Computed values

HSE06-D3(BJ)//r2SCAN+rVV10 run on ZnF2(110) with one added ZnF2 unit, ligand transfer F* + SiCl2(CH3)2 → Cl* + SiFCl(CH3)2, which hands Cl to the added Zn atom (originally bonded to 5 F), 1.65 nm² cell (remark: not checked against measurements; the product has a lower form) finished: reaction energy ΔE = E(separated products) − E(separated reactants) = -0.63 eV, product desorption energy = 1.20 eV